First-principles data

TaTi₂ (Cmmm) by r2SCAN-L → density of states within about 0.2 eV of the Fermi energy 2.090 states/eV per atom
PtO (F-43m) by r²SCAN → density of states within about 0.2 eV of the Fermi energy 1.480 states/eV per atom, average band velocity magnitude at EF 3.033 10⁵ m/s, relative total energy (P42/m phase taken as zero) 951.4 meV/atom